Simulation summary

Task: estimate the PBE+D3(BJ) result for a sheet of Sb2SSeTe [Pm] (3-layer slab) (remark: doubtful).
Answer: E$_{vac}$ − E$_{CBM}$ 4.42 eV

Task: estimate the HSE06 result for the (100) surface of GaAl2As3 [I-4m2] (10.1 Å film).
Answer: E$_{vac}$ − E$_{CBM}$ 4.27 eV

Task: estimate the rev-vdW-DF2 result for a sheet of α-SnO [P4/nmm] (4 layers).
Answer: E$_{vac}$ − E$_{CBM}$ 3.95 eV
In experiments on SnO (P4/nmm), the electron affinity is 3.8 eV (printed film about 4 nm thick, UPS).

Task: estimate the r²SCAN+D3(BJ) result for a sheet of ZrSSe [P3m1] (1 layer) (remark: doubtful).
Answer: E$_{vac}$ − E$_{CBM}$ 5.09 eV

Task: estimate the r²SCAN+rVV10 result for the (100) face of ferroelectric orthorhombic hafnium oxide (5.2 Å film).
Answer: E$_{vac}$ − E$_{CBM}$ 3.17 eV
Measurements on HfO2 (phase not stated) find an electron affinity of 2.7 eV.

Q: What does HSE06@PBE give for the (100) face of orthorhombic zinc silicon nitride (5.2 Å film)?
A: The E$_{vac}$ − E$_{CBM}$ is 2.87 eV.

Task: estimate the LDA result for the (11$\bar{2}$0) face of InGaAlSb$_3$ [P3m1] (4.4 Å film).
Answer: E$_{vac}$ − E$_{CBM}$ 3.81 eV

Q: What does AM05 give for the (010) face of marcasite-type osmium diphosphide (17.7 Å film)?
A: The E$_{vac}$ − E$_{CBM}$ is 4.72 eV.

Task: estimate the HSE06@PBE result for the (11$\bar{2}$0) face of InGaAlP$_3$ [P3m1] (4.0 Å film).
Answer: E$_{vac}$ − E$_{CBM}$ 3.44 eV

Task: estimate the HSEsol result for Se replacing I in a sheet of Sb$_2$S$_2$BrI (25% Se) (remark: doubtful).
Answer: E$_{vac}$ − E$_{CBM}$ 5.63 eV

Q: What does PBE give for a thin (0001)-oriented layer of germanium nitride (about 8 Å thick, with Sb for the outermost N)?
A: The E$_{vac}$ − E$_{CBM}$ is 4.42 eV.

Task: estimate the LDA result for a two-dimensional crystal of InGaS$_2$ [P6$_3$mc] (1 layer) (remark: doubtful).
Answer: E$_{vac}$ − E$_{CBM}$ 4.91 eV

Task: estimate the r²SCAN result for the (11$\bar{2}$0) face of Mg$_2$Zn$_3$S$_5$ [R3m] (7.7 Å film).
Answer: E$_{vac}$ − E$_{CBM}$ 3.04 eV

Task: estimate the PBEsol+D3 result for a two-dimensional crystal of Mg$_3$ICl$_5$ [P31m] (1 layer) (remark: doubtful).
Answer: E$_{vac}$ − E$_{CBM}$ 2.53 eV

Q: What does PBE give for a thin (10$\bar{1}$0)-oriented layer of magnesium oxide (about 12 Å thick)?
A: The E$_{vac}$ − E$_{CBM}$ is 2.16 eV.

Task: estimate the PBEsol result for the (0001) face of β-silicon nitride (7.3 Å film).
Answer: E$_{vac}$ − E$_{CBM}$ 3.94 eV
As measured, Si3N4 (amorphous) has an electron affinity of 2.1 eV.